formula, system, theory, Bader charge of one Se atom 2.1 Å from the defect center [e], "Se Bader charge (mean of 3 atoms, 2.5 Å from defect centre) [e]", "Zn Bader charge (mean of 3 atoms, 3.6 Å from defect centre) [e]", "Zn Bader charge (mean of 5 atoms, 4.0 Å from defect centre) [e]", "Zn Bader charge (mean of 3 atoms, 4.4 Å from defect centre) [e]"
sphalerite ZnSe, "vacancy–H complex (Vac_Zn–H_i), charge -1", r²SCAN, -0.38, -0.76, 0.80, 0.79, 0.79